## BaTcCoAs2 (barium technetium cobalt arsenide) in I-4m2
GGA-PBEsol results
density: 7.35 g/cm³
states at Fermi level: 0.49 per eV per atom

## BaCu2Te2 (barium copper telluride) in Pnma
r²SCAN results
density: 6.67 g/cm³
cohesive energy: 3.74 eV/atom

## Ca4CoO5 (calcium cobalt oxide) in I4/m
r2SCAN+U+rVV10 results
density: 3.89 g/cm³
energy above competing phases: 43 meV/atom

## Mn8Al9Si7 in P4mm
r²SCAN results
density: 5.00 g/cm³
energy above competing phases: 16 meV/atom
cohesive energy: 4.08 eV/atom
states at Fermi level: 0.05 per eV per atom

## Ti-Cu-Al compound TiCuAl in Imma
r²SCAN results
density: 5.29 g/cm³
energy above competing phases: -19 meV/atom
cohesive energy: 4.45 eV/atom
states at Fermi level: 0.46 per eV per atom

## B2F7K in C2
GGA-PBE results
density: 1.61 g/cm³
energy above competing phases: 7 meV/atom
cohesive energy: 5.08 eV/atom

## La4O4Se3 in Amm2
GGA-PBE results
density: 6.05 g/cm³
energy above competing phases: -37 meV/atom
cohesive energy: 6.24 eV/atom
measured: density = 6.19 g/cm³ (single crystal, directly measured density)

## Hf-Ni-Cu compound Hf4NiCu in I422
GGA-PBE results
density: 12.62 g/cm³
energy above competing phases: 43 meV/atom
cohesive energy: 5.86 eV/atom
states at Fermi level: 0.95 per eV per atom

## Ba2CdAs2 in I4/mmm
r²SCAN results
density: 4.65 g/cm³
energy above competing phases: 119 meV/atom
cohesive energy: 3.22 eV/atom

## AuPTe in P2_12_12_1
r2SCAN+D4 results
density: 7.87 g/cm³
energy above competing phases: 134 meV/atom

## ArCaCl2 in R-3m
r2SCAN+rVV10 results
density: 2.04 g/cm³
energy above competing phases: 32 meV/atom
cohesive energy: 3.31 eV/atom

## Br3Li4S2Sb in C2/m
r2SCAN+D4 results
density: 3.61 g/cm³
energy above competing phases: 30 meV/atom

## ordered Mg0.5Zn0.5S in Pna2_1
GGA-PBE results
density: 2.95 g/cm³
energy above competing phases: 12 meV/atom
cohesive energy: 3.30 eV/atom

## F2OTh in I4_1/amd
r2SCAN+rVV10 results
density: 8.48 g/cm³
energy above competing phases: 64 meV/atom
cohesive energy: 7.08 eV/atom
measured: F2OTh (phase not stated): density = 9.1 g/cm³

## Hf-Ru-Al compound HfRuAl in Pnma
r²SCAN results
density: 10.14 g/cm³
energy above competing phases: 90 meV/atom
cohesive energy: 6.08 eV/atom
states at Fermi level: 0.54 per eV per atom

## TlPtO3 in C2/m
rev-vdW-DF2 results
density: 8.51 g/cm³
energy above competing phases: 142 meV/atom